First-principles data

Calculations on the reaction ZrCpCl3(g) + 7 SiH3Cl(g) → ZrSi2(s) + CpH(g) + 5 SiCl2(g) + 10 H2(g) with rev-vdW-DF2 (remark: this method missed its lab check, putting depositions too far uphill) yield an electronic reaction energy ΔE$_{r}$ of 7.46 eV, a free energy change of the reaction at 200 °C, 1 bar of each gas of 2.27 eV, a free energy change of the reaction at 300 °C, 1 bar of each gas of 1.31 eV and a free energy change of the reaction at 400 °C, 1 bar of each gas of 0.33 eV.
With HISS, we obtain for W replacing Hf near the interface of amorphous HfO$_{2}$ on a single WSe$_{2}$ layer (2.7 Å deep in the a-HfO$_{2}$ layer measured from interface 1, bonded to 7 O) (remark: one site in one model; one charge is only metastable; the glass itself may hold the carrier; includes a wider rearrangement of the stack; not converged with the cell's size; the same calculation in HSE06 missed its lab check) an energy separation from the monolayer WSe$_{2}$ VBM up to the (-1/-2) transition level of 2.56 eV.
With r2SCAN+rVV10, we obtain for a shorted capacitor of tetragonal (P4mm) BaTiO3 (001) on SrO-ended SrRuO3(001) and under Pt(001) (17 cation planes thick, ending in TiO2, cubic perovskite SrRuO3 and fcc Pt strained to fit the film, abrupt single-domain model) (remark: not checked against measurements) a lower principal strain of the bottom electrode to fit the film (positive if tensile) of 1.2 %, a higher principal strain of the bottom electrode to fit the film (positive if tensile) of 1.2 %, a lower principal strain of the top electrode to fit the film (positive if tensile) of 0.8 % and a higher principal strain of the top electrode to fit the film (positive if tensile) of 0.8 %.
Calculations on the Ti$_{Hf}$–N$_{i}$ pair in monoclinic hafnium(IV) oxide (space group P2$_{1}$/c) (spin-polarized, total moment 0 μB at charge state -1 and 1 μB at charge state -2, not the lowest-energy structure but a metastable one at charge state -2) with HSE06 + one-dimensional multiphonon theory (remark: one charge is never the lowest (negative U); one vibration describes it poorly; such values missed their lab check badly, and real capture can be far faster) yield a direct multiphonon-emission cross section for conduction-band electron capture at room temperature, q = -1 of 7.5e-18 cm², a direct multiphonon-emission cross section for conduction-band electron capture at 150 K, q = -1 of 1.3e-18 cm², a direct multiphonon-emission cross section for conduction-band electron capture at 450 K, q = -1 of 2e-17 cm², a C$_{n}$ (300 K, direct multiphonon capture, defect charge q = -1 before capture) of 7.1e-11 cm³/s and a thermal activation energy of σ$_{n}$ near 300 K, electron capture at q = -1 of 0.06 eV.
Calculations on an O atom (bonded to 2 In and 1 Ga at 1.79 to 2.13 Å) in amorphous InGaO_x (In/Ga = 2/1) (defect-free, melt-quenched sample 3) with HSE06 on r2SCAN geometries (remark: such values missed their lab check; a learned potential made the glass) yield a C_Q(¹⁷O) of 5.32 MHz.
With r2SCAN+rVV10, we obtain for the ligand transfer F* + Zn(CH3)2 → CH3* + ZnF(CH3), which hands CH3 to a top Zr atom (originally bonded to 6 F) on (100) surface of β-ZrF$_{4}$ (simulation cell with a 1.54 nm² cross-section parallel to the surface) (remark: the saddle covers only part of the step; the saddle may be that of another motion) a zero-point vibrational energy correction to the barrier from the adsorbed state of -0.01 eV and a ΔZPE of the transition state relative to the separated reactants of 0.06 eV.
Calculations on an O atom (bonded to 2 In and 1 Ga; 3.30 Å from the defect) at an O vacancy holding one H (charge -1; as H on metal; the missing O was bonded to 2 In and 1 Ga; nearest metals Ga at 1.9 Å, In at 2.3 Å, In at 2.3 Å, In at 3.3 Å and In at 3.5 Å) in non-crystalline In–Ga–Zn oxide with [In]:[Ga]:[Zn] = 3:2:1 with HSE06 on r2SCAN geometries (remark: such values missed their lab check; a learned potential made the glass; it may ionize in a larger cell; metals trap two of the electrons, and in HSE06 such forms are almost never as stable as charge +1) yield a C_Q(¹⁷O) of -4.04 MHz.
With r2SCAN-D4/SMD//B3LYP-D4 with no outer waters, we obtain for the aqueous conversion of [Ru(C3H2O4)2(H2O)2]²⁻ (octahedral, singlet, ligand bound by 4 carboxyl O) to [Ru(C3H2O4)2(H2O)3]²⁻ (octahedral, singlet, ligand bound by 3 carboxyl O) (balanced by liquid water; ligand, in any protonation state: malonate) (remark: not checked against measurements) a standard Gibbs free energy change at 25 °C of 14.8 kJ mol⁻¹.
Calculations on the etch step *OH + *OH → *O + H2O(g) (H2O forming from OH and a neighbouring OH; once the site has reacted with 2 HCl) on bare rutile SnO2(110) (1.29 nm² cell) with RPBE//r2SCAN+rVV10 (remark: not checked against measurements; sensitive to the slab's thickness; the initial surface may have a lower form) yield an activation energy of 2.07 eV and a reverse barrier from the adsorbed products of 0.70 eV.
With r2SCAN, we obtain for SiGe (F-43m) with S on 6.25% of the Si sites (1.5×10²¹ cm⁻³) (ordered alloy, periodic array of neutral dopants, at the undoped r2SCAN lattice, site symmetry -43m, no spin-orbit coupling) (remark: not checked against measurements; another form is close in energy, and other methods may prefer it; its carriers are neither clearly free nor bound) a dopant-induced VB edge shift (host-core reference) of -0.200 eV, an unfolded spectral weight of the valence band maximum of 90 % and a fraction of the valence band edge state on sulfur of 3.5 %.
Calculations on the reaction Te-O + NH3 → Te-NH2 + H-O of one molecule with one Te-O bond in non-crystalline TeO$_{2}$ (for one representative 1.99 Å Te–O bond, attacked Te coordinated by 4 O, leaving O by 2 Te, Te–O–Te angle 123°) with PBE0-D3(BJ) on r2SCAN+rVV10 geometries (remark: not checked against measurements; a learned potential made the glass; other bonds change too) yield an encounter complex energy relative to the infinitely separated molecule and glass of 0.03 eV.
Calculations on O$_{i}$ in bixbyite diindium trioxide (charge -2, C3 symmetry, local vibrational mode: the highest of 3, 2-fold degenerate) with PBEsol at r2SCAN's lattice (remark: its lab check passed, but had no case like this) yield a vibrational wavenumber in the harmonic approximation using a cell with 80 sites and a single k point of 682 cm⁻¹.